First-principles data

Q: What does DFT-PBE give for substitutional sodium on the magnesium site (site 1 of 2) in Mg₂SiO₄ (P-3m1) (12.5% Na substitution)?
A: The total spin moment per cell is 1 μ_B and the maximum atom-resolved spin moment is 0.168 μ_B.

Q: What does DFT-PBEsol give for substitutional indium on the germanium site in ordered Sn₀.₅Ge₀.₅S₂ (I-4) (1 out of 5) (remark: doubtful)?
A: The total spin moment per cell is 0.925 μ_B.

Q: What does DFT-r2SCAN give for a neutral missing nitrogen atom in ordered Ga₀.₅Sc₀.₅N (P-4m2) (periodic cell with 32 atoms) (remark: doubtful)?
A: The total spin moment per cell is 1 μ_B.

Q: What does DFT-PBEsol give for a neutral missing oxygen atom (site 1 of 3) in BaSrTiO₄ (I4mm) (periodic cell with 35 atoms) (remark: doubtful: the moment doesn't fit the electron count, so bands are partly filled on this k-mesh)?
A: The total spin moment per cell is 1.109 μ_B and the maximum atom-resolved spin moment is 0.086 μ_B.

Q: What does DFT-PBEsol give for substitutional nitrogen on the oxygen site (6-fold site) in double perovskite Sr₂NiWO₆ (I4/m) (16.7% N substitution)?
A: The total spin moment per cell is 1 μ_B and the maximum atom-resolved spin moment is 0.775 μ_B.

Task: estimate the PBE+D3(BJ) result for substitutional chlorine on the sulfur site (site 2 of 3) in ordered GaSe₀.₆₂₅S₀.₃₇₅ (P1) (1 out of 6) (remark: doubtful: the moment doesn't fit the electron count, so bands are partly filled on this k-mesh).
Answer: total spin moment per cell 0.556 μ_B and maximum atom-resolved spin moment 0.034 μ_B

Q: What does DFT-PBEsol give for substitutional aluminum on the silicon site (6-fold site) in ordered Sn₀.₅Ge₁.₅SiN₄ (R3m) (1 out of 4) (remark: doubtful)?
A: The total spin moment per cell is 0.919 μ_B.

Task: estimate the DFT-r2SCAN result for substitutional zinc on the aluminum site in YAlO₃ (R32) (1 out of 8).
Answer: total spin moment per cell 1 μ_B and maximum atom-resolved spin moment 0.104 μ_B

Q: What does DFT-PBE give for substitutional chlorine on the oxygen site (site 1 of 6) in ordered Ba₁.₅Sr₁.₅P₂O₈ (C2/m) (1 out of 16)?
A: The total spin moment per cell is 1 μ_B and the maximum atom-resolved spin moment is 0.273 μ_B.

Q: What does DFT (LDA) give for substitutional antimony on the sulfur site in KFeS₂ (C2/c) (1 out of 16) (remark: doubtful)?
A: The total spin moment per cell is 0.040 μ_B and the maximum atom-resolved spin moment is 2.513 μ_B.

Task: estimate the DFT-r2SCAN result for substitutional nitrogen on the oxygen site (site 2 of 6) in ordered Ga₂Sn₀.₅Si₀.₅O₅ (Amm2) (10% N substitution).
Answer: total spin moment per cell 1 μ_B and maximum atom-resolved spin moment 0.630 μ_B

Q: What does DFT-PBE give for a neutral missing cadmium atom in sphalerite-type CdSe (periodic cell with 32 atoms) (remark: doubtful)?
A: The total spin moment per cell is 0.206 μ_B and the maximum atom-resolved spin moment is 0.020 μ_B.

Task: estimate the DFT-PBEsol result for substitutional arsenic on the oxygen site (site 3 of 5) in SiO₂ (C2) (1 out of 16).
Answer: total spin moment per cell 1 μ_B and maximum atom-resolved spin moment 0.391 μ_B

Task: estimate the DFT-PBE result for O substituting for F in AgHF2 (R-3m) (1 in 16).
Answer: total spin moment per cell 1 μ_B and maximum atom-resolved spin moment 0.174 μ_B

Q: What does DFT-PBEsol give for a neutral missing zirconium atom in ordered BaZr₀.₅Ti₀.₅O₃ (Fm-3m) (periodic cell with 40 atoms) (remark: doubtful: the moment doesn't fit the electron count, so bands are partly filled on this k-mesh)?
A: The total spin moment per cell is 3.333 μ_B and the maximum atom-resolved spin moment is 0.345 μ_B.

Q: What does revPBE give for substitutional cadmium on the lithium site in LiAlO₂ (P4₁2₁2) (12.5% Cd substitution) (remark: doubtful)?
A: The total spin moment per cell is 0.260 μ_B and the maximum atom-resolved spin moment is 0.083 μ_B.

Q: What does DFT-r2SCAN give for a neutral niobium-on-titanium antisite (site 2 of 2) in Ti₂NbVO₈ (P1) (periodic cell with 36 atoms) (remark: doubtful: the moment doesn't fit the electron count, so bands are partly filled on this k-mesh)?
A: The total spin moment per cell is 6.852 μ_B and the maximum atom-resolved spin moment is 1.345 μ_B.

Q: What does AM05 give for substitutional oxygen on the fluorine site (site 1 of 3) in Na₃Ag₂F₅ (Immm) (10% O substitution)?
A: The total spin moment per cell is 0.961 μ_B and the maximum atom-resolved spin moment is 0.290 μ_B.

Q: What does revPBE give for a neutral missing phosphorus atom (next to 3 Ga and 1 In) in ordered In₀.₅Ga₀.₅P (P3m1) (periodic cell with 36 atoms) (remark: doubtful)?
A: The total spin moment per cell is 0.250 μ_B and the maximum atom-resolved spin moment is 0.018 μ_B.

Q: What does PBE+D3(BJ) give for Re substituting for Mo in WMoS4 (P-3m1) (1 in 8) (remark: doubtful)?
A: The total spin moment per cell is 0.500 μ_B and the maximum atom-resolved spin moment is 0.135 μ_B.

Q: What does DFT-PBE give for substitutional phosphorus on the carbon site (site 3 of 6) in HfSiC₂ (P3m1) (16.7% P substitution) (remark: doubtful)?
A: The total spin moment per cell is 0.086 μ_B and the maximum atom-resolved spin moment is 0.012 μ_B.

Q: What does DFT-PBEsol give for a neutral missing fluorine atom in a sheet of WO₂F₂ (periodic cell with 20 atoms) (remark: doubtful)?
A: The total spin moment per cell is 0.108 μ_B and the maximum atom-resolved spin moment is 0.019 μ_B.

Task: estimate the DFT-PBE result for a neutral missing germanium atom in GeSi₂O₆ (C2) (periodic cell with 36 atoms).
Answer: total spin moment per cell 3.999 μ_B and maximum atom-resolved spin moment 0.738 μ_B

Q: What does DFT-PBE give for substitutional nitrogen on the oxygen site (site 2 of 3) in Al₂O₃ (R3m) (doped with 16.7% nitrogen and biaxially strained by -2% in the (0001) plane)?
A: The total spin moment per cell is 1 μ_B and the maximum atom-resolved spin moment is 0.633 μ_B.

Q: What does DFT-PBEsol give for P substituting for O in Bi2O2Se (I4/mmm) (1 in 10) (remark: doubtful)?
A: The total spin moment per cell is 0.361 μ_B and the maximum atom-resolved spin moment is 0.068 μ_B.

Task: estimate the DFT-PBEsol result for substitutional sulfur on the chlorine site (site 4 of 8) in ordered Mg₀.₂₅Zn₀.₇₅Cl₂ (P1) (1 out of 16).
Answer: total spin moment per cell 0.999 μ_B and maximum atom-resolved spin moment 0.507 μ_B

Task: estimate the DFT-PBEsol result for substitutional lead on the aluminum site (next to 3 P and 1 Sb) in ordered AlP₀.₅Sb₀.₅ (Pmm2) (1 out of 12) (remark: doubtful).
Answer: total spin moment per cell 0.320 μ_B and maximum atom-resolved spin moment 0.036 μ_B

Q: What does DFT (LDA) give for substitutional cadmium on the gold site in K₃Au₃Sb₂ (R-3m) (1 out of 12) (remark: doubtful: a missing or small moment may come from starting with too little spin, or none)?
A: The total spin moment per cell is 0.000 μ_B and the maximum atom-resolved spin moment is 0.000 μ_B.

Q: What does HSE03 give for substitutional aluminum on the germanium site (site 3 of 3) in ordered Ge₁.₅Si₁.₅N₄ (Pm) (16.7% Al substitution) (remark: doubtful)?
A: The total spin moment per cell is 1 μ_B.

Q: What does DFT-PBE give for Al substituting for Si in HfSiO4 (I-4m2) (under +1% of biaxial strain in the (001) plane (on the ordered crystal's own axes), 1 in 4)?
A: The total spin moment per cell is 1 μ_B and the maximum atom-resolved spin moment is 0.087 μ_B.

Q: What does DFT-PBE give for Al substituting for Zn in cubic perovskite RbZnF3 (Pm-3m) (1 in 8) (remark: doubtful)?
A: The total spin moment per cell is 0.360 μ_B and the maximum atom-resolved spin moment is 0.010 μ_B.

Q: What does DFT-PBEsol give for Cl substituting for O in normal spinel Mg2TiO4 (Fd-3m) (3.12% Cl)?
A: The total spin moment per cell is 1 μ_B and the maximum atom-resolved spin moment is 0.356 μ_B.